Computed values

Within r²SCAN, Ta2NiSi (space group Amm2, no. 38) is found to have a σ_abs/V for a small spherical nanoparticle in water at λ = 400–700 nm of 13 μm²/μm³ and a σ_abs/V for a small spherical nanoparticle in water at λ = 700–1350 nm of 5.5 μm²/μm³.
Cu2HgSnTeSe3 (space group Cm, no. 8) was studied in r²SCAN+rVV10, where its σ_abs/V for a small spherical nanoparticle in water at λ = 400–700 nm equals 10 μm²/μm³ and its σ_abs/V for a small spherical nanoparticle in water at λ = 700–1350 nm equals 4.7 μm²/μm³.